Computed values

- Ca₂TiO₄ (space group I4/mmm), (001) facet, top layer O, then Ca, from the bulk band edges: HSE06 electron affinity χ 1.77 eV